Simulation summary

When RaOs2F12 (space group P-1) is calculated with r²SCAN+rVV10, the exfoliation energy is 16.8 meV/Å², the exfoliation energy is 28 meV/atom and the layer ionisation energy is 8.68 eV. When C6H4BrHgNO2 (space group C2/c, No. 15) is calculated with r²SCAN+rVV10, the exfoliation energy is 24.3 meV/Å², the exfoliation energy is 41 meV/atom, the layer ionisation energy is 5.64 eV and the layer electron affinity is 2.47 eV. When In3SiF7 (space group Cm, No. 8) is calculated with r²SCAN+rVV10, the exfoliation energy is 20.4 meV/Å², the exfoliation energy is 55 meV/atom, the exfoliation energy without relaxing the layer is 40.5 meV/Å² and the layer step in vacuum level is 0.94 eV. When UOIBr (space group Pc, No. 7) is calculated with r²SCAN+rVV10, the exfoliation energy is 15.8 meV/Å², the exfoliation energy is 53 meV/atom, the layer step in vacuum level is 0.16 eV and the layer net moment is 2 μB per formula unit. We ran r²SCAN+U+rVV10 on CuMn3O8 (space group R-3m) and found that its exfoliation energy is 22.3 meV/Å², its exfoliation energy is 53 meV/atom, its layer states at Fermi level is 0.15 per eV per atom and its layer band overlap is 0.07 eV. We ran r²SCAN+U+rVV10 on FeF4 (space group P2_1/c, No. 14) and found that its exfoliation energy is 14.5 meV/Å², its exfoliation energy is 37 meV/atom, its layer ionisation energy is 10.48 eV and its layer electron affinity is 8.71 eV. We ran r²SCAN+rVV10 on NaTlSn2F6 (space group R3, No. 146) and found that its exfoliation energy is 12.8 meV/Å², its exfoliation energy is 42 meV/atom, its layer step in vacuum level is 0.58 eV, its layer thickness between outermost nuclei is 3.80 Å and its layer strain when freed is -0.6 %. When Ag(PF6)2 (space group P-1) is calculated with r²SCAN+rVV10, the exfoliation energy is 13.5 meV/Å², the exfoliation energy is 20 meV/atom, the layer ionisation energy is 10.37 eV and the layer electron affinity is 9.22 eV. We ran r²SCAN+rVV10 on Y4P2Se (space group R-3m, No. 166) and found that its exfoliation energy is 122.1 meV/Å², its exfoliation energy is 237 meV/atom, its layer states at Fermi level is 0.53 per eV per atom, its layer work function is 3.46 eV and its layer net moment is 2.41 μB per formula unit. When Ta2PdSe5 (space group Cmcm, No. 63) is calculated with r²SCAN+rVV10, the exfoliation energy is 20.6 meV/Å², the exfoliation energy is 73 meV/atom, the layer work function is 5.16 eV, the layer thickness between outermost nuclei is 4.72 Å and the layer strain when freed is 0.0 %. We ran r²SCAN+rVV10 on Y3ScO4Br4 (space group Amm2) and found that its exfoliation energy is 17.9 meV/Å², its exfoliation energy is 43 meV/atom, its layer step in vacuum level is 0.57 eV and its layer thickness between outermost nuclei is 5.54 Å. We ran r²SCAN+rVV10 on Ba2CuSi (space group R3m) and found that its exfoliation energy is 39.5 meV/Å², its exfoliation energy is 162 meV/atom, its layer states at Fermi level is 0.64 per eV per atom, its layer work function is 3.01 eV and its layer net moment is 0.91 μB per formula unit.